Compound  Case  Functional  Remark  Reaction energy for separately adsorbed reactants and products [eV]
*Si(CH₃)₃(OC(CH₃)(CHC(CH₃)(O))) → *acac + *Si(CH₃)₃ step on cobalt (0001)  acac: acetylacetonate  optB88-vdW//rev-vdW-DF2  not checked against measurements  0.18